Computed values

ωB97M-V/SMD//B3LYP-D4 gives Ge-Ge scission by OH⁻(aq) (Ge model cluster: GeH(GeH₃)F-GeH₃) (associative pathway, 3 additional explicit waters, etchant concentration 1 mol/L) (remark: this method missed its lab check) a relative Gibbs energy of the pre-reactive complex (25 °C, separated reactants as zero) of 22.8 kJ mol⁻¹, a relative free energy ΔG of the adduct IM1 at 25 °C (separated reactants taken as zero) of -3.8 kJ mol⁻¹, a ΔG of the second intermediate vs. separated reactants (bond broken, new group bound to the center, 25 °C) of 54.3 kJ mol⁻¹, a relative Gibbs energy of the third transition state (hydrogen transfer, 25 °C, separated reactants = 0) of 82.2 kJ mol⁻¹ and a Gibbs energy ΔG of the post-reactive complex relative to the reactants at infinite separation (25 °C) of -14.1 kJ mol⁻¹. r2SCAN+rVV10 gives a free-standing (001) film of 6 cation layers cut from polar orthorhombic (Pca21) Hf0.5Zr0.5O2 (polar axis c, Hf and Zr in alternate planes, with 2 NH3 taken up on each face per 26 Å² cell, faces named by its polarization as cut) (remark: not checked against measurements; the film left that phase as it relaxed, and what it became depends on the search; sensitive to the arrangement of H; the k-mesh can miss a band edge) an ionisation energy of the positively polarised face of 3.79 eV and an ionization energy (IE) at the face with negative polarization charge of 4.96 eV. ωB97X-D3(BJ) predicts that gaseous Ti(SiH3)4 (name: tetrakis(silyl)titanium) has a center-to-ligand Ti-Si separation of 2.569 angstrom, a smallest angle between two Ti–Si bonds at the same Ti atom of 109 ° and a largest Si–Ti–Si bond angle of 110 °. HSE06 hybrid DFT predicts that an O vacancy with added N near the interface of monoclinic HfO2(001) on amorphous SiO2 (d = 0.2 Å from interface 1 into m-HfO₂) (remark: one site in one model; the defect moves or rebonds away from this site; a lower electronic state wasn't relaxed; includes a wider rearrangement of the stack; not checked against measurements) has a binding energy (positive if bound) relative to a free N atom (Fermi level at the VBM of monoclinic HfO2) of 2.82 eV. transition-state theory on rev-vdW-DF2//r2SCAN+rVV10 predicts that the reaction O-[C3H9Si]* + HfCp(OMe)3 → O-Hf(C5H5)(OMe)2* + [C3H9Si]OMe (HfCp(OMe)3 = (cyclopentadienyl)trimethoxohafnium) at a full inhibitor layer of (dimethylamino)trimethylsilane (bound by SiMe3(NMe2) + H* → SiC3H9* + C2H7N; 2.8 per nm²) on amorphous SiO₂ with 4.1 OH/nm² (1.45 nm² surface unit cell, gas-phase pressure of 10 Pa) (remark: not checked against measurements; one patch of a glass that a learned potential made; the slab has a lower form; with estimated vibrations) has a log10 of the surface reaction rate constant relative to the adsorbed state, k in s⁻¹, T = 250 °C of -8.9. B2GP-PLYP-D3(BJ)//ωB97X-D3(BJ) predicts that the gas-phase dissociative ionization e⁻ + AlH2Et → AlHEt⁺ + H + 2 e⁻ (remark: not checked against measurements) has a thermodynamic energy threshold E_thr at 0 K of 9.98 eV. ωB97M-V//ωB97X-D3(BJ) gives gaseous Sc(SH) (name: (sulfanyl)scandium) (remark: a ground state's spin is unsure; spin-contaminated) a Sc 4s weight in the hole orbital created by vertical ionization of 66 %, a Sc 3d weight in the hole orbital created by vertical ionization of 22 %, a fraction of the orbital vacated by vertical ionization not spanned by the occupied free-atom shells of 11 % and a root-mean-square radius of the orbital emptied on vertical ionisation of 1.9 angstrom. HSE06 ΔSCF on r2SCAN+rVV10 geometries gives an F atom (in F5Mo; bonded to Mo; accepting 2 H bonds from O) of reacted MoF6 (split into F5MoO (with O from the slab, with no bond to the surface) and F (on Al)) on amorphous Al₂O₃ with 7.2 OH groups/nm² (adsorbed at an areal density of 0.90/nm²) (remark: not checked against measurements; one small patch, and a learned potential made the glass; the surface is metastable, as it has a lower form; includes a rearrangement of the slab; other products may be lower) a ΔE_B(F 1s) relative to Mo-bonded F in MoF₆ gas of -3.52 eV. HSE06 on r2SCAN geometries predicts that oxygen interstitial at the 90° Shockley partial in Si (space group Fd3̄m) (Burgers vector 1/6⟨112⟩, line along ⟨110⟩, glide plane (111), core structure: glide set, with the double-period reconstruction, one defect per 15.4 Å of line) (remark: the same calculation in r2SCAN missed its lab check) has a segregation energy to the dislocation with E_F at VBM + 0.09 eV, sign chosen so that positive means attraction of 1.07 eV and a segregation energy to the dislocation with E_F at VBM + 0.97 eV, sign chosen so that positive means attraction of 1.07 eV. PBEsol on r2SCAN+rVV10 geometries gives a vacuum-separated HfO₂ (101) slab containing 6 cation planes and constructed from the tetragonal structure (space group P42/nmc) (indexed on a 3.6 × 3.6 × 5.2 Å cell, bare, doped with 1 Al for Hf and 1 F for O per 45 Å² cell, dopants in the outermost cation layer) (remark: not checked against measurements; the doped film is only metastable) a solution energy (taking up corundum and HF and giving off monoclinic HfO2 and H2O) of -0.827 eV per Al and a change in vacuum-level offset upon doping (face nearer the dopants minus far face) of 0.10 eV. HSE06-D3(BJ)//r2SCAN+rVV10 gives the reaction O-H* + MoO2Cl2 → O-MoO2Cl* + HCl at a full inhibitor layer of aniline (bound by aniline + OH* → C6H6N* + H2O; 2.7 per nm²) on amorphous TiO₂ with 4.1 OH/nm² (surface cell area 1.46 nm²) (remark: not checked against measurements; one patch of a glass that a learned potential made) a saddle-point energy relative to the isolated reactants of -1.26 eV, a reaction barrier from the adsorbed state of 0.32 eV, a ΔE_TS, inhibited minus uninhibited surface, each at its best site of -0.19 eV, an adsorbed-product state energy with respect to the isolated reactants of -1.40 eV and an energy of the separated products relative to the separated reactants of -0.86 eV. ωB97M-V/SMD//B3LYP-D4 with no outer waters gives aqueous [Si(C2H4NO2)(OH)3] (trigonal bipyramidal, singlet, ligand bound by 1 amine N and 1 carboxyl O; ligand, in any protonation state: glycinate) an intrinsic atomic orbital partial charge on silicon of 1.88 e, an intrinsic atomic orbital charge on the glycinate ligand of -0.32 e, an average OH ligand charge (IAO) of -0.52 e and a net atomic charge of the most positive H from IAO population analysis of 0.414 e. ωB97X-D3(BJ) gives gaseous SnCl2(NEtMe)⁻ (singlet, anion of: dichloro(ethylmethylamido)tin) a Hirshfeld charge q(Sn) of 0.19 e, a minimum Hirshfeld charge on a single Cl atom of -0.41 e, a most positive Cl net atomic charge by Hirshfeld partitioning of -0.37 e and a Hirshfeld charge of the ethylmethylamido group of -0.42 e. CCSD(T)//ωB97X-D3(BJ) gives the gas-phase dissociative ionization e⁻ + AlF3(NHMe2) → AlF2(NHMe2) + F⁺ + 2 e⁻ (remark: not checked against measurements) a thermodynamic energy threshold E_thr at 0 K of 24.56 eV. HSE06 on r2SCAN geometries gives an In atom (bonded to 6 O; 2.60 Å from the defect) at interstitial H (charge +1; as a hydroxyl; nearest metals In at 2.6 Å, Ga at 2.6 Å, In at 2.7 Å, Ga at 2.7 Å and Ga at 3.0 Å) in amorphous In-Ga-Zn-O (In:Ga:Zn = 2:2:1) (remark: such values missed their lab check, which had only other elements; a learned potential made the glass) a nuclear quadrupole interaction constant C_Q(¹¹⁵In) of 352 MHz. ωB97M-V//ωB97X-D3(BJ) predicts that the gas-phase dissociation InH3(CO)⁻ → InH3⁻ + CO (remark: not checked against measurements) has an E_diss at 0 K of 0.26 eV. PBEsol at r2SCAN's lattice predicts that a N interstitial defect (Nᵢ) in C (space group Fd3̄m) (charge +1, C2 but nearly C2v symmetry) has a d_min(N–C) at the defect of 1.262 angstrom. B2GP-PLYP-D3(BJ)//ωB97X-D3(BJ) predicts that the gas-phase dissociative ionization e⁻ + AuMe(CO) → AuMe + CO⁺ + 2 e⁻ (remark: not checked against measurements) has a thermodynamic energy threshold E_thr at 0 K of 15.51 eV. optB88-vdW//rev-vdW-DF2 predicts that VCl₄ (space group P2₁/c) (remark: not checked against measurements; open d shells are described poorly without a U) has an enthalpy of formation at 298 K from solid V and Cl₂ gas at 1 bar (harmonic approximation) of -1.364 eV atom⁻¹. r2SCAN+rVV10//rev-vdW-DF2 predicts that the reaction Ru(acac)(CO)* → Ru(CO)* + acac* on Ru/Si-terminated CsCl-type RuSi(110) (acac: acetylacetonate) (remark: the same calculation in rev-vdW-DF2 missed its lab check) has a reaction barrier measured from the adsorbed reactant of 1.30 eV. ωB97M-V//ωB97X-D3(BJ) gives gaseous IrCl2Br (name: bromodichloroiridium) (remark: not checked against measurements) a vertical ionization energy of 9.68 eV and a vertical electron affinity (VEA) of 3.30 eV. PBEsol on r2SCAN geometries gives a single interstitial Rh atom in a-SiO₂ (Fermi level in the centre of the gap) (remark: not checked against measurements; a learned potential made the glass) a lowest-energy charge state of 0.00 e. HSE06 hybrid DFT gives F on the C site (F_C) in 4H-SiC (space group P6₃mc) (at the h site of C, total magnetic moment 1 μ_B for q = 0 and 0 μ_B for q = -1, metastable configuration for q = 0) (remark: such barriers missed their lab check, and real ones can be far lower) an E_b,n (classical, CC diagram, q = 0 before capture) of 0.03 eV and an activation barrier for capture of an electron at charge 0, Marcus model of 0.03 eV. r2SCAN on PBEsol geometries gives randomly placed Al atoms on Ti sites in Ti (space group P63/mmc) (6.2 per 100 lattice sites) a DOS at E_F of 0.82 states/(eV atom).